Simulation summary

1. gaseous NBr3⁻, doublet, anion of: nitrogen tribromide: ωB97X-D3(BJ) harmonic wavenumber of normal mode 1 of 6 in order of increasing frequency 64 cm-1, harmonic wavenumber of normal mode 2 of 6 in order of increasing frequency 87 cm-1, harmonic wavenumber of normal mode 3 of 6 in order of increasing frequency 182 cm-1, harmonic wavenumber of normal mode 4 of 6 in order of increasing frequency 213 cm-1, harmonic wavenumber of normal mode 5 of 6 in order of increasing frequency 550 cm-1, harmonic wavenumber of normal mode 6 of 6 in order of increasing frequency 637 cm-1
2. c-silicon, nitrogen on a lattice site adjacent to an oxygen interstitial defect (N_Si–O_i), charge +1, Cs symmetry, local vibrational mode: the highest of 3, an asymmetric Si-O-Si stretch: r²SCAN harmonic vibrational frequency 1093 cm-1, harmonic mode frequency ω (64-site supercell, Brillouin zone sampled at one point) 1104 cm-1, harmonic wavenumber after ¹⁶O → ¹⁸O isotopic substitution of the defect's oxygen 1043 cm-1
3. amorphous SiO2 surface model (OH coverage = 4.1 nm⁻²), band of the umbrella of CH3 bonded to N (3 modes per cell) at the reacting site after the step O-H* + Hf(NEtMe)4 → O-Hf(NEtMe)3* + HNEtMe, 1.5 nm² cell: rev-vdW-DF2 (remark: such values missed their lab check in r2SCAN+rVV10; one small patch, and a learned potential made the glass; the product may have lower forms) harmonic freq. (intensity-weighted avg.) 1402 cm-1
4. Ru(0001), with a full layer of H in fcc hollows, band of the up-and-down vibration of H bonded to three Ru (16 modes per cell), 1.0 nm² cell: r2SCAN+rVV10 (remark: such values missed their lab check in r2SCAN+rVV10) harmonic freq. (intensity-weighted avg.) 1203 cm-1, ν̃_harm with H replaced by ²H 851 cm-1
5. beta-silicon nitride, nitrogen-site vacancy adjacent to a hydrogen interstitial defect (V_N–H_i), charge -3, Cs symmetry, local vibrational mode: the 2nd highest of 2, a bend or wag of H across its bond to Si, in a phonon gap: r²SCAN (remark: its lab check passed, but had no case like this) harmonic vibrational frequency 790 cm-1, harmonic vibrational wavenumber after ¹⁴N → ¹⁵N isotopic substitution of one N atom near the defect 785 cm-1
6. OH/H-terminated Ge(100)-(2×1) (one of each per dimer, all OH on the same side of the dimer row), band of the rock of CH3 bonded to N (mixed with the antisymmetric deformation of CH3 bonded to N; the highest in wavenumber of 3 such; 3 modes per cell) at the reacting site after the step O-H* + Hf(NMe2)4 → O-Hf(NMe2)3* + HNMe2, 1.3 nm² cell: r2SCAN+rVV10 (remark: the product may have lower forms) harmonic freq. (intensity-weighted avg.) 1276 cm-1
7. gaseous MgClI⁺, doublet, cation of: chloroiodomagnesium: ωB97X-D3(BJ) harmonic wavenumber of normal mode 1 of 4 in order of increasing frequency 45 cm-1, harmonic wavenumber of normal mode 2 of 4 in order of increasing frequency 52 cm-1, harmonic wavenumber of normal mode 3 of 4 in order of increasing frequency 175 cm-1, harmonic wavenumber of normal mode 4 of 4 in order of increasing frequency 584 cm-1
8. gaseous GaFI2⁺, doublet, cation of: fluorodiiodogallium: ωB97X-D3(BJ) harmonic wavenumber of normal mode 1 of 6 in order of increasing frequency 91 cm-1, harmonic wavenumber of normal mode 2 of 6 in order of increasing frequency 109 cm-1, harmonic wavenumber of normal mode 3 of 6 in order of increasing frequency 120 cm-1, harmonic wavenumber of normal mode 4 of 6 in order of increasing frequency 216 cm-1, harmonic wavenumber of normal mode 5 of 6 in order of increasing frequency 261 cm-1, harmonic wavenumber of normal mode 6 of 6 in order of increasing frequency 781 cm-1